First-principles data

One impact of a neutral 25 eV O atom on HfO2(-111) (monoclinic, clean surface) (incident along the normal, aimed at a point 0.1 Å from the highest Hf atom, on a line that passes 1.69 Å from O at the top and 0.10 Å from Hf 0.9 Å below the top, slab at 0 K, at the moment of the greatest force on the projectile) was studied in RPBE on r2SCAN geometries (remark: not checked against measurements; one trajectory, not a mean), where its P.E. w.r.t. the resting slab and a non-interacting projectile equals 22.91 eV.
One impact of a neutral 25 eV Xe atom on Mo(110)-(2×1)-O, 0.5 ML O in threefold hollow sites (incident along the normal, aimed at a point 0.1 Å from the highest Mo atom, on a line that passes 1.77 Å from O 1.1 Å above the top and 1.78 Å from O 1.1 Å above the top, slab at 0 K, at the moment of the greatest force on the projectile) was studied in r2SCAN (remark: not checked against measurements; one trajectory, not a mean), where its P.E. w.r.t. the resting slab and a non-interacting projectile equals 13.00 eV.
Within PBEsol on r2SCAN geometries, one impact of a neutral 5 eV Cl atom on pristine (100) facet of TiN (incident along the normal, aimed at a point 0.1 Å from the highest Ti atom, on a line that passes 0.10 Å from Ti 0.2 Å below the top and 0.10 Å from N 2.2 Å below the top, slab at 0 K, at the moment of the greatest force on the projectile) (remark: not checked against measurements; one trajectory, not a mean) is found to have a P.E. w.r.t. the resting slab and a non-interacting projectile of 2.79 eV.
Within PBEsol on r2SCAN geometries, one impact of a neutral 25 eV Ar atom on hydroxylated α-Al2O3(0001), with 15.3 bridging OH per nm² (incident along the normal, aimed at a point 0.1 Å from the highest Al atom, on a line that passes 1.63 Å from H 0.8 Å above the top and 1.67 Å from H 0.8 Å above the top, slab at 0 K, at the moment of the greatest force on the projectile) (remark: not checked against measurements; one trajectory, not a mean) is found to have a P.E. w.r.t. the resting slab and a non-interacting projectile of 13.66 eV.
Within r2SCAN, one impact of a neutral 15 eV Ar atom on bare Ru(0001) slab (incident along the normal, on a line that passes 0.77 Å from Ru at the top and 1.30 Å from Ru 2.0 Å below the top, slab at 0 K, at the moment of the greatest force on the projectile) (remark: not checked against measurements; one trajectory, not a mean) is found to have a P.E. w.r.t. the resting slab and a non-interacting projectile of 10.05 eV.
Within r2SCAN, one impact of a neutral 35 eV Ar atom on pristine (100) facet of MgO (incident along the normal, aimed at a point 0.1 Å from the highest atom, which is O, on a line that passes 0.09 Å from O at the top and 0.10 Å from Mg 2.1 Å below the top, slab at 0 K, at the moment of the greatest force on the projectile) (remark: not checked against measurements; one trajectory, not a mean) is found to have a P.E. w.r.t. the resting slab and a non-interacting projectile of 12.30 eV.
Within RPBE on r2SCAN geometries, one impact of a neutral 25 eV Ar atom on F/W(110) with 14.2 F per nm² added to the bare surface (incident along the normal, aimed at a point 0.1 Å from the highest W atom, on a line that passes 1.27 Å from F 1.6 Å above the top and 1.48 Å from F 1.6 Å above the top, slab at 0 K, at the moment of the greatest force on the projectile) (remark: not checked against measurements; one trajectory, not a mean) is found to have a P.E. w.r.t. the resting slab and a non-interacting projectile of 15.30 eV.
One impact of a neutral 5 eV H atom on freestanding graphene (incident along the normal, on a line that passes 1.10 Å from C at the top and 1.11 Å from C at the top, slab at 0 K, at the moment of the greatest force on the projectile) was studied in r2SCAN+rVV10 on r2SCAN geometries (remark: not checked against measurements; one trajectory, not a mean), where its P.E. w.r.t. the resting slab and a non-interacting projectile equals 3.38 eV.